DFT results

pyrite-type RuTe2(100) with a cubic MgAu(100) overlayer by r2SCAN+rVV10 (remark: this method failed a lab check: work of separation) -> interfacial work of separation 1.36 J/m^2
cubic GaP(110) with a rhombohedral TiNb3O6(10-11) overlayer by r2SCAN+rVV10 -> interfacial work of separation 0.917 J/m^2, shortest nearest-neighbor distance across the interface 1.97 angstrom, interface dipole Δ -0.977 eV
Pm-3m MgAu(110) on Pm-3m LaCd(110) by r2SCAN+rVV10 -> interfacial work of separation 1.79 J/m^2, shortest nearest-neighbor distance across the interface 2.96 angstrom, work function of MgAu minus that of LaCd 0.848 eV
Cu(001) on ZnO(11−20) (wurtzite structure) by r2SCAN+rVV10 (remark: this method failed a lab check: a work of adhesion's change between two substrates) -> interfacial work of separation 1.51 J/m^2, interfacial work of adhesion (bounded above by 2γ of the metal) 1.51 J/m^2, contact angle (CA) 105 degrees
Hf3C2S (space group P6_3/mmc, No. 194) by DFT (r2SCAN) -> computed band gap 0.00 eV
tetragonal SrWO4(001) with a tetragonal SrMoO4(001) overlayer by r2SCAN+rVV10 -> interfacial work of separation 1.36 J/m^2, shortest nearest-neighbor distance across the interface 2.56 angstrom, interface dipole Δ 0.00522 eV
tetragonal ZnSiAs2(110)/cubic SrCl2(110) heterointerface by r2SCAN+rVV10 with HSE06 band edges -> valence-band edge of ZnSiAs2 above that of SrCl2 3.19 eV, conduction-band edge of ZnSiAs2 above that of SrCl2 -1.76 eV
Ga8BiAs7 (space group F-43m, No. 216) by DFT (r2SCAN) -> weight gain in the first step of magnesium uptake 19.8 %
orthorhombic SrN6(113) with a monoclinic TaAs2(20-1) overlayer by r2SCAN+rVV10 (remark: this method failed a lab check: work of separation) -> interfacial work of separation 0.440 J/m^2
I4/mmm In(110) on Pbam Ti9Se2(010) by r2SCAN+rVV10 -> interfacial work of separation 1.82 J/m^2, shortest nearest-neighbor distance across the interface 2.96 angstrom, work function of In minus that of Ti9Se2 0.142 eV
cubic K2Se(111)/cubic CdTe(110) heterointerface by r2SCAN+rVV10 with HSE06 band edges -> valence-band edge of K2Se above that of CdTe 1.05 eV, conduction-band edge of K2Se above that of CdTe 2.72 eV
tetragonal Ba2HfS4(001) with a tetragonal Ti5Si4(001) overlayer by r2SCAN+rVV10 -> shortest nearest-neighbor distance across the interface 2.32 angstrom, interface dipole Δ 0.765 eV